{"compound": "gaseous CuCl(NMe3)", "system": "name: chloro(trimethylamine)copper", "method": "ωB97M-V//ωB97X-D3(BJ)", "remark": "not checked against measurements; the ion is at best metastable", "anion vertical detachment energy [eV]": 0.59}
{"compound": "gaseous PtBr4", "system": "name: platinum tetrabromide", "method": "B2GP-PLYP-D3(BJ)//ωB97X-D3(BJ)", "remark": "not checked against measurements", "anion vertical detachment energy [eV]": 4.55}
{"compound": "gaseous ZrMeF", "system": "name: fluoro(methyl)zirconium", "method": "r2SCAN-D4//ωB97X-D3(BJ)", "remark": "not checked against measurements", "anion vertical detachment energy [eV]": 0.76}
{"compound": "gaseous ScH", "system": "name: scandium monohydride", "method": "r2SCAN-D4//ωB97X-D3(BJ)", "remark": "not checked against measurements", "anion vertical detachment energy [eV]": 0.73}
{"compound": "gaseous Mo(NtBu)(NH2)2", "system": "name: diamido(tert-butylimido)molybdenum", "method": "PBE0-D3(BJ)//ωB97X-D3(BJ)", "remark": "not checked against measurements", "anion vertical detachment energy [eV]": 0.61}
{"compound": "gaseous IrCp(CNMe)", "system": "name: (cyclopentadienyl)(methyl isocyanide)iridium", "method": "r2SCAN-D4//ωB97X-D3(BJ)", "remark": "not checked against measurements", "anion vertical detachment energy [eV]": 1.67}
{"compound": "gaseous SeMe(NCO)", "system": "name: (isocyanato)(methyl)selenium", "method": "ωB97M-V//ωB97X-D3(BJ)", "remark": "not checked against measurements; spin-contaminated", "anion vertical detachment energy [eV]": 3.19}
{"compound": "gaseous CH2Br2", "system": "name: dibromomethane", "method": "ωB97M-V//ωB97X-D3(BJ)", "remark": "not checked against measurements; spin-contaminated", "anion vertical detachment energy (the anion is in loosely held pieces) [eV]": 3.60}
{"compound": "gaseous SiF4(NHMe2)", "system": "name: (dimethylamine)tetrafluorosilicon", "method": "PBE0-D3(BJ)//ωB97X-D3(BJ)", "remark": "not checked against measurements; the ion is at best metastable", "anion vertical detachment energy (the anion is in loosely held pieces) [eV]": 2.73}
{"compound": "gaseous Ni(NMe2)2", "system": "name: bis(dimethylamido)nickel", "method": "B2GP-PLYP-D3(BJ)//ωB97X-D3(BJ)", "remark": "not checked against measurements", "anion vertical detachment energy [eV]": 1.96}
{"compound": "gaseous CoO", "system": "name: cobalt monoxide", "method": "B2GP-PLYP-D3(BJ)//ωB97X-D3(BJ)", "remark": "not checked against measurements; the double hybrid and the other functionals disagree; a ground state's spin is unsure; spin-contaminated", "anion vertical detachment energy [eV]": 2.29}
{"compound": "gaseous NiO2", "system": "name: nickel dioxide", "method": "PBE0-D3(BJ)//ωB97X-D3(BJ)", "remark": "not checked against measurements; the double hybrid and the other functionals disagree; a ground state's spin is unsure", "anion vertical detachment energy [eV]": 3.20}
{"compound": "gaseous ZrMe2", "system": "name: dimethylzirconium", "method": "CCSD(T)//ωB97X-D3(BJ)", "remark": "not checked against measurements", "anion vertical detachment energy [eV]": 0.89}
{"compound": "gaseous HfCpH", "system": "name: (cyclopentadienyl)hydridohafnium", "method": "CCSD(T)//ωB97X-D3(BJ)", "remark": "not checked against measurements", "anion vertical detachment energy [eV]": 0.50}
{"compound": "gaseous SiF3Cl", "system": "name: chlorotrifluorosilane", "method": "ωB97M-V//ωB97X-D3(BJ)", "remark": "not checked against measurements", "anion vertical detachment energy [eV]": 2.59}
{"compound": "gaseous RuO3F", "system": "name: fluorotrioxoruthenium", "method": "CCSD(T)//ωB97X-D3(BJ)", "remark": "not checked against measurements; spin-contaminated", "anion vertical detachment energy [eV]": 3.64}
{"compound": "gaseous GeMe3I", "system": "name: iodotrimethylgermane", "method": "r2SCAN-D4//ωB97X-D3(BJ)", "remark": "not checked against measurements; probably a little low, as the bonds to iodine come out too short", "anion vertical detachment energy (the anion is in loosely held pieces) [eV]": 2.89}
{"compound": "gaseous CoBr(CO)3", "system": "name: bromotricarbonylcobalt", "method": "PBE0-D3(BJ)//ωB97X-D3(BJ)", "remark": "not checked against measurements", "anion vertical detachment energy [eV]": 2.51}
{"compound": "gaseous RhCp(PMe3)", "system": "name: (cyclopentadienyl)(trimethylphosphine)rhodium", "method": "ωB97M-V//ωB97X-D3(BJ)", "remark": "not checked against measurements", "anion vertical detachment energy [eV]": 0.98}
{"compound": "gaseous HfCl(OMe)", "system": "name: chloro(methoxo)hafnium", "method": "CCSD(T)//ωB97X-D3(BJ)", "remark": "not checked against measurements", "anion vertical detachment energy [eV]": 0.80}
{"compound": "gaseous MoO(OH)2", "system": "name: dihydroxooxomolybdenum", "method": "B2GP-PLYP-D3(BJ)//ωB97X-D3(BJ)", "remark": "not checked against measurements", "anion vertical detachment energy [eV]": 1.46}
{"compound": "gaseous Ru(PhEt)(cod)", "system": "name: (1,5-cyclooctadiene)(ethylbenzene)ruthenium", "method": "ωB97M-V//ωB97X-D3(BJ)", "remark": "not checked against measurements; the ion is at best metastable", "anion vertical detachment energy [eV]": 0.23}
{"compound": "gaseous PtOBr", "system": "name: bromooxoplatinum", "method": "CCSD(T)//ωB97X-D3(BJ)", "remark": "not checked against measurements", "anion vertical detachment energy [eV]": 3.89}
{"compound": "gaseous c-C5HF7", "system": "name: 1,3,3,4,4,5,5-heptafluorocyclopentene", "method": "r2SCAN-D4//ωB97X-D3(BJ)", "remark": "not checked against measurements", "anion vertical detachment energy [eV]": 1.85}
{"compound": "gaseous P(SH)", "system": "name: (sulfanyl)phosphorus", "method": "r2SCAN-D4//ωB97X-D3(BJ)", "remark": "not checked against measurements", "anion vertical detachment energy [eV]": 1.31}
{"compound": "gaseous RuOBr", "system": "name: bromooxoruthenium", "method": "PBE0-D3(BJ)//ωB97X-D3(BJ)", "remark": "not checked against measurements; an electronic state is unsure", "anion vertical detachment energy [eV]": 3.04}
{"compound": "gaseous V(O)Me3", "system": "name: trimethyloxovanadium", "method": "ωB97M-V//ωB97X-D3(BJ)", "remark": "not checked against measurements; unsure, as CCSD(T) disagrees", "anion vertical detachment energy [eV]": 2.10}
{"compound": "gaseous RuF3(NH2)", "system": "name: amidotrifluororuthenium", "method": "r2SCAN-D4//ωB97X-D3(BJ)", "remark": "not checked against measurements", "anion vertical detachment energy [eV]": 3.21}
{"compound": "gaseous La(CF3)2", "system": "name: bis(trifluoromethyl)lanthanum", "method": "PBE0-D3(BJ)//ωB97X-D3(BJ)", "remark": "not checked against measurements", "anion vertical detachment energy (the anion is rearranged) [eV]": 1.49}
{"compound": "gaseous NiMe2", "system": "name: dimethylnickel", "method": "r2SCAN-D4//ωB97X-D3(BJ)", "remark": "not checked against measurements", "anion vertical detachment energy [eV]": 1.69}
{"compound": "gaseous TeO3", "system": "name: tellurium trioxide", "method": "ωB97M-V//ωB97X-D3(BJ)", "remark": "not checked against measurements; spin-contaminated", "anion vertical detachment energy [eV]": 4.58}
{"compound": "gaseous RuHF", "system": "name: fluorohydridoruthenium", "method": "CCSD(T)//ωB97X-D3(BJ)", "remark": "not checked against measurements", "anion vertical detachment energy [eV]": 1.99}